crystal & space group & system & method & remark & result & experiment \\
\hline
LiFeTi₂O₆ & No. 146 & neutral O vacancy (site 2 of 2), 40-atom cell, from the pure elements & HSE06 & not the ground state; doubtful: it includes the strain energy of another functional's geometry & formation energy 3.94 eV & - \\
RbAg3Te2 & C2/m & (110) surface, 13.0 Å film & HISS+SOC & - & electron affinity 2.88 eV & - \\
W2TiMoS8 & Pmm2 & - & r2SCAN-L & - & density of states within about 0.4 eV of the Fermi level 0.273 states/eV per atom & - \\
(010) Ba₂SrAg surface & No. 62 & 5.5 Å film & r²SCAN & - & work function 2.26 eV & - \\
(10-11) Ti₂N surface & No. 162 & 12.9 Å film & LDA & doubtful: it includes the strain energy of another functional's geometry & surface energy 2.70 J/m2 & - \\
CoAg3Cu2 & C2/m & (100) surface, 12.3 Å film & r2SCAN+rVV10 & - & density of states within about 0.2 eV of the Fermi level 0.359 states/eV per atom; spin polarisation near the Fermi level -25.24 %; largest spin moment on one atom 1.929 μB & - \\
Co₃Ag₂Cu₃ & No. 8 & neutral Co-on-Ag antisite defect (site 2 of 2), 24-atom cell & LDA & - & density of states within about 0.4 eV of the Fermi level 1.058 states/eV per atom; spin polarisation near the Fermi level -65.92 %; net spin moment of the cell 16.01 μB; largest spin moment on one atom 1.596 μB & - \\
ZnGa₈Al₂ & No. 123 & neutral Al vacancy, 33-atom cell, from the pure elements & r²SCAN & doubtful & formation energy -0.17 eV & - \\
Hf2ZrV2Se10 & C2/m & - & r2SCAN+rVV10 & - & density of states within about 0.4 eV of the Fermi level 0.387 states/eV per atom; spin polarisation near the Fermi level 64.14 %; largest spin moment on one atom 1.474 μB & - \\
stannite-type Cu₂ZnSnS₄ & - & Zr at the Sn position, 1 in 4 & GGA-PBEsol & - & substitution energy -2.53 eV & - \\
Ru₄Zn₂GaGe & No. 123 & - & r2SCAN+SOC & - & density of states within about 0.4 eV of the Fermi level 0.968 states/eV per atom & - \\
1T-NbS₂ & - & vanadium at the Nb position, 1 in 9 & rVV10 & doubtful & net spin moment of the cell 1.815 μB & - \\
wurtz-stannite Cu₂ZnSiS₄ & - & Se at the S position (site 1 of 3), 1 in 16 & LDA & - & calculated widest gap near the Fermi level 1.140 eV; calculated gap between filled and empty levels 1.140 eV & undoped Cu2ZnSiS4 (orthorhombic, wurtzite-derived, Pmn21): band gap = 3.04 eV \\
Co3Al & Fm-3m & (110) surface, 4.0 Å film & HISS & doubtful & work function 4.33 eV & - \\
UNi₂Al₃ & No. 65 & Zr at the U position, 1 in 6 & GGA-PBEsol & - & density of states within about 0.4 eV of the Fermi level 1.032 states/eV per atom; spin polarisation near the Fermi level 9.38 %; net spin moment of the cell 1.709 μB; largest spin moment on one atom 1.616 μB & - \\
Sc₄Rh₈Zn₂CdGa & No. 139 & - & r²SCAN & - & volume 15.2 Å³/atom & - \\
YGa5Al & P4/mmm & - & LDA & - & density of states within about 0.4 eV of the Fermi level 0.384 states/eV per atom & - \\
CeC2 & - & (110) film, about 10 Å thick, with Sr for the outermost Ce & r²SCAN & doubtful & work function 2.10 eV & - \\
TiIr₃ & No. 194 & Nb at the Ti position, 1 in 6 & AM05 & - & density of states within about 0.4 eV of the Fermi level 0.814 states/eV per atom & - \\
Sc₃Ni₄Ge₂Si₂ & No. 71 & neutral Ge-on-Si antisite defect, 33-atom cell & HSE12 & - & density of states within about 0.4 eV of the Fermi level 0.252 states/eV per atom & - \\
D019 MoCo₃ & - & W at the Mo position, 1 in 6 & optB86b-vdW & - & density of states within about 0.4 eV of the Fermi level 0.949 states/eV per atom; spin polarisation near the Fermi level -2.80 %; net spin moment of the cell 5.401 μB; largest spin moment on one atom 0.370 μB & - \\
Mg₃IrZn₈ & No. 156 & Ag at the Mg position (next to 4 Mg and 12 Zn), 1 in 9 & HSE06 & - & density of states within about 0.4 eV of the Fermi level 0.208 states/eV per atom & - \\
Ir₂Pt₆GeSi₇ & No. 6 & neutral Si vacancy (site 2 of 7), 32-atom cell, from the pure elements & r2SCAN+D3(BJ)-ATM & doubtful: it includes the strain energy of another functional's geometry & formation energy 1.98 eV & - \\
Cd₂HfSnO₆ & No. 146 & Bi at the Sn position, 1 in 4 & r²SCAN & - & substitution energy 3.21 eV & - \\